First-principles data

| compound | symmetry | case | method | remark | defect formation energy [eV] |
|---|---|---|---|---|---|
| hexagonal Hf₃Ti₇Ga₃Sb₃ (hafnium titanium gallium antimonide) | #189 | Hf_Ga[0] defect, supercell size: 32 atoms, reference: pure elements | r²SCAN+SOC | doubtful: it includes the strain energy of another functional's geometry | 2.55 |
| monoclinic YLuNb₂O₈ (yttrium lutetium niobium oxide) | #3 | Vac_O[0] defect (site 4 of 4), supercell size: 24 atoms, reference: pure elements | DFT (r2SCAN) | - | 6.59 |
| monoclinic YSc₄GaN₆ (yttrium scandium gallium nitride) | #10 | Vac_N[0] defect (site 4 of 4), supercell size: 24 atoms, reference: pure elements | PET-OMAD-S+D3(BJ) (machine-learned potential) | - | 4.43 |
| tetragonal Sr₂Rh₄AgSn₃ intermetallic | #115 | Arᵢ[0] defect, supercell size: 30 atoms, reference: pure elements | DFT (r2SCAN) | - | 4.75 |
| triclinic ordered CdS₀.₄Se₀.₄Te₀.₂ | #1 | Te_Se[0] defect (site 2 of 2), supercell size: 30 atoms, reference: pure elements | hybrid DFT (HSE06) | doubtful: it includes the strain energy of another functional's geometry | 0.48 |
| Ag2HgI4 | I-4 | neutral I vacancy, 35-atom cell, from the pure elements | PET-OMat-S+D3(BJ) (machine-learned potential) | - | 2.24 |
| MgCo6GaC2 | Fm-3m | neutral C vacancy, 40-atom cell, from the pure elements | hybrid DFT (HSE06) | doubtful: it includes the strain energy of another functional's geometry | -0.98 |
| ScHf3Zn8 | P3m1 | neutral Zn vacancy (site 4 of 4), 36-atom cell, from the pure elements | DFT (r2SCAN) | - | 2.00 |
| tetragonal HfPd₅In₄ intermetallic | #123 | Vac_In[0] defect (next to 6 In and 8 Pd), supercell size: 40 atoms, reference: pure elements | MS1 | doubtful: it includes the strain energy of another functional's geometry | 1.76 |
| trigonal BaYCu₂Ge₂ (barium yttrium copper germanide) | #164 | Vac_Ba[0] defect, supercell size: 24 atoms, reference: pure elements | DFT (r2SCAN) | - | 3.42 |
| tetragonal ScSbO₄ | #109 | Sc_Sb[0] defect, supercell size: 24 atoms, reference: pure elements | vdW-DF-cx | doubtful: it includes the strain energy of another functional's geometry | -3.05 |
| La2Pd3Zn6 | P31m | neutral Zn interstitial, 33-atom cell, from the pure elements | MS0 | doubtful: it includes the strain energy of another functional's geometry | 0.65 |
| monoclinic ordered Cd₀.₅Zn₀.₅In₂O₄ | #12 | Vac_O[0] defect (next to 3 In and 1 Zn), supercell size: 28 atoms, reference: pure elements | hybrid DFT (HSE06) | doubtful: it includes the strain energy of another functional's geometry | 3.66 |
| Zr2Ti4MoN7 | P-1 | neutral Ti vacancy (site 2 of 2), 42-atom cell, from the pure elements | r²SCAN-L | doubtful: it includes the strain energy of another functional's geometry | 2.32 |
| orthorhombic LaGaSe₂ (lanthanum gallium selenide) | #31 | Hᵢ[0] defect, supercell size: 32 atoms, reference: pure elements | r²SCAN+D3(BJ) | - | 0.98 |
| LaY2InO | P4/mmm | neutral O interstitial, 30-atom cell, from the pure elements | hybrid DFT (HSE06) | doubtful: it includes the strain energy of another functional's geometry | -4.38 |
| W4MoS10 | R3m | neutral S vacancy (site 6 of 10), 45-atom cell, from the pure elements | HSE06+D3(BJ) | doubtful: it includes the strain energy of another functional's geometry | 3.78 |
| monoclinic Mg₃Cu₈In intermetallic | #8 | Vac_Cu[0] defect (site 6 of 6), supercell size: 36 atoms, reference: pure elements | DFT (r2SCAN) | doubtful: it includes the strain energy of another functional's geometry | 1.05 |
| Nb5W | Cmmm | neutral Nb vacancy (next to 4 Nb and 4 W), 24-atom cell, W-rich | r²SCAN+SOC | - | 3.77 |
| monoclinic K₂NaInAs₂ (potassium sodium indium arsenide) | #15 | K_In[0] defect, supercell size: 24 atoms, reference: pure elements | DFT (r2SCAN) | - | 2.37 |
| hexagonal AgF (silver fluoride) | #194 | Vac_F[0] defect, F-rich case, periodic cell with 36 atoms | DFT (r2SCAN) | - | 2.78 |
| tetragonal ordered CaIrGe₀.₅Si₀.₅ | #99 | Hᵢ[0] defect, supercell size: 24 atoms, reference: pure elements | MACE-MPA-0 (machine-learned potential) | - | -0.44 |
| HfPdNiAl | P-6m2 | neutral Al-on-Pd antisite, 32-atom cell, from the pure elements | r²SCAN+rVV10 | - | 0.73 |
| trigonal Zr₂HfC₂N | #156 | Oᵢ[0] defect, supercell size: 24 atoms, reference: pure elements | MACE-MPA-0 (machine-learned potential) | - | 0.16 |